Simulation summary

HSE gives Ca2HfO4 (Pbam, orthorhombic) a calculated minimum vertical gap between the valence and conduction bands of 5.47 eV.